{"formula": "CdZnTeSe", "sg": "R3m", "case": "+1.2% shear deformation between [11̄00] and [0001]", "xc": "GGA-PBEsol", "hole mass (harmonic mean over directions) [m_e]": 0.158, "energy relative to the unstrained cell [meV/atom]": 0.203, "shear stress [GPa]": 0.196}
{"formula": "Mn6CuAl", "sg": "P4/mmm", "xc": "MACE-MPA-0 (machine-learned potential)", "lowest optical phonon at the zone centre (negative if imaginary) [cm⁻¹]": 117.3}
{"formula": "Si₅C₃Ge₂", "sg": "Imm2", "xc": "PET-MAD-S 1.6 (machine-learned potential)", "formation energy [eV per atom]": 0.53}
{"formula": "Nd₄IrNi₆Si₆", "sg": "Im3̄m", "xc": "GGA-PBE", "formation energy [eV per atom]": -0.63}
{"formula": "TiSiN₂O", "sg": "Cm", "xc": "MACE-MPA-0 (machine-learned potential)", "remark": "without LO-TO splitting", "highest zone-center phonon frequency [cm⁻¹]": 915}
{"formula": "InGaAlN₃", "sg": "Cc", "case": "uniaxial ε_[010] = +1.6%, ε⊥ = 0", "xc": "GGA-PBE", "energy relative to the unstrained cell [meV/atom]": 2.799, "uniaxial stress, positive in tension [GPa]": 4.499}
{"formula": "TiVO4", "sg": "P21/c", "case": "-1% biaxial strain in the (001) plane", "xc": "r²SCAN", "density of states within about 0.4 eV of the Fermi level [states/eV per atom]": 0.215, "spin polarisation near the Fermi level [%]": 99.81, "largest spin moment on one atom [μB]": 0.997, "energy relative to the unstrained cell [meV/atom]": 2.963, "mean in-plane stress, positive in tension [GPa]": -4.379}
{"formula": "PbS", "sg": "F4̄3m", "xc": "HSE", "calculated band gap [eV]": 1.22, "measured": "PbS (phase not stated): band gap = 0.4 eV (298 K, depends on assumed effective masses, p-n junction measurements)"}